DFT results

According to r2SCAN, tetragonal SnMnCo2 (P4/mmm) has a shear modulus of 89.6 GPa, a Young's modulus of elasticity of 224 GPa, a transverse contraction ratio of 0.25, a ρ of 9.11 g cm⁻³, a bulk modulus (K) of 151 GPa and a universal elastic anisotropy (AU) of 0.71.
According to r2SCAN, tetragonal InCu3Se4 (I-42m) has a real permittivity ε′ at 633 nm of 1.3 and an imaginary part of the dielectric constant at a wavelength of 633 nm of 0.71.
According to r²SCAN+rVV10, rhombohedral InBi2Te4 (R-3m) has an unscreened Drude plasma frequency ħω_p of 2.54 eV, a lowest principal unscreened plasma frequency of 2.29 eV, a threshold photon energy ħω_ib for interband absorption of 0.66 eV, a fraction of incident sunlight absorbed by an opaque specimen of 44 %, a visible light transmittance of a 10 nm film of 14 % and an avg. Im ε_inter for λ from 800 to 2500 nm of 14.
At the r2SCAN level, orthorhombic Ga2ZnLa (Pnma) shows an average Bader charge of La of 1.45 e, an average Bader charge of Zn of -0.23 e and an average Bader charge of Ga of -0.61 e.
At the r2SCAN level, AgInGa2 (C2/m) shows an imaginary dielectric function ε2 (interband only) at 3 eV of 8.5 and an imaginary dielectric function ε2 (interband only) at 5 eV of 2.4.
According to r2SCAN, monoclinic Ga2La3Ge2 (C2/m) has a shear modulus of 41.0 GPa, a Young's modulus of elasticity of 102 GPa, a transverse contraction ratio of 0.25, a ρ of 6.41 g cm⁻³, a bulk modulus (K) of 66.6 GPa and a universal elastic anisotropy (AU) of 0.81.
According to r2SCAN, monoclinic NiTa2P (P2_1/m) has a real permittivity ε′ at 633 nm of 5.7 and an imaginary part of the dielectric constant at a wavelength of 633 nm of 23.
At the r²SCAN shifted to the HSE06 gap level, rhombohedral GdLiSe2 (R-3m) shows a refractive index n (λ → ∞) of 2.51, an ion-clamped dielectric constant of 6.28, a RI at 589 nm of 2.71, a static electronic birefringence of 0.111, a refractive-index anisotropy at 589 nm of 0.152 and a direct-transition absorption onset at α = 1 × 10⁴ cm⁻¹ of 3.00 eV.
At the r²SCAN+U level, SrMoSiO5 (C2/c) shows an avg. Bader vol. (Sr) of 16.5 Å³, an avg. Bader vol. (Mo) of 10.7 Å³, an avg. Bader vol. (Si) of 2.9 Å³ and an avg. Bader vol. (O) of 14.5 Å³.
According to r2SCAN, Sc2Ir2GaAl3 (Cm) has a Sc 3d contribution to N(EF) in states per eV per Sc atom of 0.82, an Ir 5d contribution to N(EF) in states per eV per Ir atom of 0.38, a Ga 4s contribution to N(EF) in states per eV per Ga atom of 0.032, a Ga 4p contribution to N(EF) in states per eV per Ga atom of 0.40 and an Al 3p contribution to N(EF) in states per eV per Al atom of 0.38.
According to r²SCAN+rVV10, triclinic Pd4Te3Br4 (P-1) has a DOS effective mass m*_DOS (holes) of 4.1 m_e, a NV (300 K) of 2.1e+20 per cm³ and an energy separation ΔE to the next valence band of 0.01 eV.
According to r2SCAN, rhombohedral In2Au6Si (R-3m) has a L* value of 89, a CIE a* of 0.00, a color parameter b* of 6 and a C* value in CIELAB color space of 6.
According to r2SCAN, LaNiPdGa (R3m) has an avg. Bader vol. (La) of 22.6 Å³, an avg. Bader vol. (Ni) of 16.9 Å³, an avg. Bader vol. (Pd) of 21.6 Å³ and an avg. Bader vol. (Ga) of 17.0 Å³.
At the r2SCAN level, monoclinic V4Cu3Se8 (Cm) shows an avg. Bader vol. (Cu) of 14.5 Å³, an avg. Bader vol. (V) of 10.5 Å³ and an avg. Bader vol. (Se) of 26.1 Å³.
At the r²SCAN+rVV10 level, monoclinic K6HBr3Cl2 (C2/m) shows an E_hull of 15 meV/atom, a cohesive energy Ec of 3.03 eV atom⁻¹ and a ρ of 2.40 g cm⁻³.
At the r2SCAN level, BaAlSiH (P3m1) shows an avg. Bader vol. (Ba) of 26.8 Å³, an avg. Bader vol. (Al) of 9.2 Å³, an avg. Bader vol. (Si) of 39.0 Å³ and an avg. Bader vol. (H) of 9.8 Å³.
At the r2SCAN level, monoclinic RhNiB (C2/m) shows an average Bader charge of Ni of 0.10 e, an average Bader charge of Rh of -0.10 e and an average Bader charge of B of 0.01 e.
According to r²SCAN+U, trigonal V2Mn5Pb3O16 (P-3m1) has a B0 of 125 GPa.
According to r2SCAN, Sc3AgAu (Cmcm) has a DOS at the Fermi level (SOC included) of 0.72 per eV per atom.
According to r2SCAN, orthorhombic SnSc4CSb (Cmcm) has an abs(CQ) for Sb of 76.8 MHz and a Sb NQR frequency ν_NQR (highest line) of 23.0 MHz.
At the r2SCAN level, tetragonal Zn2AuRh (I4/mmm) shows a reflectivity at 450 nm of 44 %, a reflectivity at 550 nm of 51 %, a reflectivity at 633 nm of 58 % and a reflectivity at 650 nm of 59 %.
At the r²SCAN+U level, orthorhombic VLa3O6 (Cmc2_1) shows a saturation magnetisation μ_0M_s of 0.15 T.
According to r2SCAN, tetragonal Ga2CuPt9 (P4/mmm) has a resistivity × MFP, worst axis of 11.7 ×10⁻¹⁶ Ω m².
According to r2SCAN, monoclinic Sn3Nb2Sc4C3 (C2/c) has a Sc 3d contribution to N(EF) in states per eV per Sc atom of 0.43, a Nb 4d contribution to N(EF) in states per eV per Nb atom of 0.77, a Sn 5s contribution to N(EF) in states per eV per Sn atom of 0.026, a Sn 5p contribution to N(EF) in states per eV per Sn atom of 0.23 and a C 2p contribution to N(EF) in states per eV per C atom of 0.095.
According to r2SCAN, Ru3P2 (P-3m1) has an elastic stiffness C11 of 384 GPa, an elastic stiffness C12 of 221 GPa, an elastic stiffness C13 of 164 GPa, an elastic stiffness C33 of 302 GPa, an elastic stiffness C44 of 149 GPa and an elastic stiffness C14 of -53.2 GPa.
According to r2SCAN, monoclinic AgSbSe2 (C2/c) has a computed dE_g^dir/d ln V of 7.42 eV and a bulk modulus (K) of 35.4 GPa.
At the r2SCAN level, Ba6Ag5Bi (Immm) shows an imaginary dielectric function ε2 (interband only) at 3 eV of 8.6 and an imaginary dielectric function ε2 (interband only) at 5 eV of 5.0.
According to r²SCAN+U, monoclinic WP2O7 (P2_1) has a Curie transition temperature of 6.5 K, a mean-field critical temperature of 10 K, an asymptotic Curie temperature of 10 K, a bandwidth of spin-wave excitations of 5.0 meV, a spin wave stiffness D of 9.4 meV Å² and an Aex of 0.05 pJ/m.
According to r2SCAN, TaMn2Co3 (Cmmm) has a magnetic moment at the Ta site of -0.26 Bohr magnetons.
According to r2SCAN, tetragonal Al2Au2Zr (P4/nmm) (remark: metallic, and in good metals electrons carry most of the heat) has a B/G of 3.54, a compressional wave velocity of 4.36 km s⁻¹, a shear sound velocity of 1.98 km s⁻¹, an average speed of sound of 2.23 km s⁻¹, a Debye characteristic temperature of 252 K and a minimum lattice thermal conductivity of 0.67 W/(m K).
According to HSE06, monoclinic Pt2SrSb2 (C2/m) has a computed E_gap of 0.0 eV. In the lab, Pt2SrSb2 (phase not stated) shows a band gap of 0 eV (a metal, no gap).
At the r2SCAN level, Fe2Ni8In (C2/m) shows a Ni–Ni nearest-neighbor distance of 2.40 Å, a Fe–Ni nearest-neighbor distance of 2.43 Å and a Ni–In nearest-neighbor distance of 2.59 Å.